{"formula": "dysprosium oxide Dy2O3", "sg": "#206", "case": "B-for-O substitution", "xc": "DFT-r2SCAN", "remark": "4f moments left out", "number of unpaired electrons (q = -2)": 1, "number of unpaired electrons (q = -3)": 0.0, "μ_B in the PAW sphere at defect charge state q = +4 [Bohr magnetons]": 0.00, "μ_B in the PAW sphere at defect charge state q = +2 [Bohr magnetons]": 0.03, "μ_B in the PAW sphere at defect charge state q = 0 [Bohr magnetons]": 0.23, "μ_B in the PAW sphere at defect charge state q = -2 [Bohr magnetons]": 0.30}
{"formula": "gaseous SiCl2(SMe2)", "case": "name: dichloro(dimethyl sulfide)silicon", "xc": "ωB97M-V without VV10//ωB97X-D3(BJ)", "permanent electric dipole moment [D]": 5.14}
{"formula": "amorphous InGaZnO4 of low density (4.75 g/cm³)", "case": "O atom (neighbours Ga at 1.85 Å (which has 3 O), In at 2.05 Å (5 O), In at 2.14 Å (5 O); 5.68 Å from the defect) at an O vacancy holding one H (charge 0; as H on metal; the missing O was bonded to 1 Ga and 3 Zn; nearest metals Ga at 1.6 Å, Zn at 1.8 Å, Zn at 2.2 Å, Zn at 3.7 Å and Zn at 3.8 Å)", "xc": "LAK on r2SCAN geometries", "remark": "not checked against measurements; a learned potential made the glass; this form is never the stable one in HSE06", "A_iso(¹⁷O) [MHz]": -62.2, "¹⁷O HFC tensor principal value of least magnitude [MHz]": -53.3, "intermediate-magnitude principal component of the oxygen-17 hyperfine interaction [MHz]": -53.3, "largest-magnitude principal value of the ¹⁷O hyperfine tensor [MHz]": -79.8}
{"formula": "isolated neutral Ca–Tc atom pair", "case": "energies in the center-of-mass system, classical scattering by the repulsive branch of the lowest state identified", "xc": "scalar-relativistic PBE0", "remark": "not checked against measurements", "momentum-transport cross section for collisions at 100 eV [Å²]": 3.84, "momentum-transport cross section for collisions at 300 eV [Å²]": 2.41, "momentum-transport cross section for collisions at 1000 eV [Å²]": 1.31, "momentum-transport cross section for collisions at 3000 eV [Å²]": 0.646}
{"formula": "a-Ta2O5 (4.7 OH/nm²)", "case": "reaction [C2H5O]* + MoCl5 → Cl* + [C2H5O]MoCl4 at a full inhibitor layer of ethanol (bound by EtOH + OH* → C2H5O* + H2O; 4.7 per nm²), less one molecule per cell,, supercell area 1.27 nm², p_gas = 10 Pa", "xc": "transition-state theory on rev-vdW-DF2//r2SCAN+rVV10", "remark": "not checked against measurements; from a constrained structure, not a true saddle; in the adsorbed product the ligand only bridges to the surface; one patch of a glass that a learned potential made; the separated products may be too high; the slab has a lower form; the top may be a constrained point on the way into the layer; with estimated vibrations", "lg(r_net / s⁻¹) per site, competing pathways excluded, T = 250 °C": 0.7, "lg(r_net / s⁻¹) per site, competing pathways excluded, T = 400 °C": 0.4, "lg(r_net / s⁻¹) per site, competing pathways excluded, T = 550 °C": 0.3}
{"formula": "Y–Ti co-doped polar o-phase Hf0.5Zr0.5O2 (Pca2_1) with Y on 6.25% and Ti on 3.12% of cation sites, compensated by vacancies on 1.56% of O sites", "case": "stress-free, one Zr15Hf14Y2TiO63 SQS, homogeneous ferroelectric reversal, oxygen shifting across the cation planes via the Pbcm phase", "xc": "r2SCAN+rVV10", "volume per cation site (TS) [Å3]": 33.18, "calculated band gap Eg (at the transition state) [eV]": 3.3}
{"formula": "hydroxylated α-Al2O3(0001), with 15.3 bridging OH per nm²", "case": "reaction O-H* + O-AlMe2* → (O)2AlMe* + CH4 (later ligand exchange; following O-H* + AlMe3 → O-AlMe2* + CH4; the grafted Al is bonded to one O and one OH of the surface), 1.37 nm² cell", "xc": "transition-state theory on r2SCAN+rVV10", "remark": "this method missed its lab check on barriers", "common logarithm of the reaction rate constant over the barrier (s⁻¹) at T = 100 °C": 4.5, "common logarithm of the reaction rate constant over the barrier (s⁻¹) at T = 200 °C": 6.3, "common logarithm of the reaction rate constant over the barrier (s⁻¹) at T = 300 °C": 7.5, "common logarithm of the reaction rate constant over the barrier (s⁻¹) at T = 400 °C": 8.3}
{"formula": "gas-phase DEA channel CF3OCHF2 + e⁻ → CF3O⁻ + CHF2", "case": "parent molecule: difluoromethyl trifluoromethyl ether", "xc": "r2SCAN-D4//ωB97X-D3(BJ)", "remark": "not checked against measurements", "thermodynamic threshold energy at 0 K [eV]": -0.18}